Y2TiAl3 (space group R-3m) by r²SCAN -> mean Bader basin volume (Y) 17.6 Å³, mean Bader basin volume (Ti) 16.1 Å³, mean Bader basin volume (Al) 24.8 Å³
V3AuC (space group Pm-3m) by r²SCAN -> mean Bader basin volume (V) 9.9 Å³, mean Bader basin volume (Au) 23.8 Å³, mean Bader basin volume (C) 11.2 Å³
Y2Ir2O7 (space group Fd-3m) by r²SCAN -> mean Bader basin volume (Y) 12.1 Å³, mean Bader basin volume (Ir) 12.6 Å³, mean Bader basin volume (O) 11.7 Å³
LiTl2AcCl6 (space group P21/c) by r2SCAN+rVV10 -> mean Bader basin volume (Li) 3.8 Å³, mean Bader basin volume (Tl) 31.4 Å³, mean Bader basin volume (Ac) 23.9 Å³, mean Bader basin volume (Cl) 32.7 Å³
perovskite YTiO3 by r2SCAN+U -> mean Bader basin volume (Y) 12.1 Å³, mean Bader basin volume (Ti) 7.8 Å³, mean Bader basin volume (O) 12.7 Å³
ordered PdIn0.5Ga0.5 (space group P63/mmc) by r²SCAN -> mean Bader basin volume (Pd) 18.4 Å³, mean Bader basin volume (In) 18.1 Å³, mean Bader basin volume (Ga) 13.7 Å³
Ag2PdCl5 (space group Cmcm) by r2SCAN+rVV10 -> mean Bader basin volume (Ag) 19.9 Å³, mean Bader basin volume (Pd) 14.0 Å³, mean Bader basin volume (Cl) 26.6 Å³
Mg2RhGa6 (space group P-3m1) by r²SCAN -> mean Bader basin volume (Mg) 6.8 Å³, mean Bader basin volume (Rh) 25.7 Å³, mean Bader basin volume (Ga) 19.1 Å³